Simulation summary

| Compound | Symmetry | Case | Functional | Remark | Result |
|---|---|---|---|---|---|
| Ti2V2CN3 | R-3m | - | v2-sregTM | - | calculated band gap 0.00 eV |
| KLiPdCl6 | P312 | (11-20)-oriented surface, slab thickness = 6.3 Å | r²SCAN | - | calculated smallest direct gap 2.089 eV |
| In5Ga2AsSb6 | P1 | neutral In-on-Ga antisite (next to 2 As and 2 Sb), 28-atom cell | GGA-PBEsol | - | calculated gap between filled and empty levels 0.000 eV |
| PbBi2S4 | R-3m | free-standing 2D crystal, layer count 1 | HISS+SOC | - | calculated smallest direct gap 1.255 eV |
| RuPt8 | I4/mmm | - | GGA-PBEsol | - | density of states within about 0.4 eV of the Fermi level 1.512 states/eV per atom |
| HgZn4SeTe4 | Cm | (0 1 0)-oriented surface, slab thickness = 4.3 Å | r²SCAN | - | surface energy 0.22 J/m2 |
| MoCo5 | P-62m | - | DFT-LDA | doubtful: it includes the strain energy of another functional's geometry | formation energy 0.00 eV/atom |
| Ga3Al2NP4 | Cm | (010) surface, 7.5 Å film | HSE | - | ionization potential 6.07 eV |
| NaAgIn2Te4 | I-4 | - | r²SCAN | - | lattice constant a 6.757 Å; lattice constant c 12.68 Å |
| AuInBi | C2/m | As substituting for Bi, 1 in 8 | r2SCAN-L | doubtful: it includes the strain energy of another functional's geometry | substitution energy 0.46 eV |
| ScAu2Zn2Ga | P-3m1 | - | SevenNet-l3i5 (machine-learned potential) | - | formation energy -0.43 eV/atom |
| Ba2YbBiO6 | R-3 | neutral O vacancy (VO), periodic cell with 30 atoms | GGA-PBEsol | - | density of states within about 0.4 eV of the Fermi level 1.710 states/eV per atom |